DFT results

[Boltzmann equation in r²SCAN+U, with Ga's mass set to 52] delafossite GaCuO2, temperature: 300, grain: 20, mass of: Ga, mass: 52.0: share of the lattice thermal conductivity that is tunnelling between modes at 300 K by the Boltzmann equation in r2SCAN+U, with one element's mass changed = 0.56 %, share of the heat-carrying phonons' scattering that is by four-phonon collisions at 300 K by the Boltzmann equation in r2SCAN+U, with one element's mass changed = 14.9 %, free path beyond which half of the heat is carried at 300 K by the Boltzmann equation in r2SCAN+U, with one element's mass changed = 84.5 nm, lattice thermal conductivity along a at 300 K by the Boltzmann equation in r2SCAN+U, with one element's mass changed = 24.64 W/(m K), lattice thermal conductivity along b at 300 K by the Boltzmann equation in r2SCAN+U, with one element's mass changed = 24.64 W/(m K), lattice thermal conductivity along c at 300 K by the Boltzmann equation in r2SCAN+U, with one element's mass changed = 45.73 W/(m K)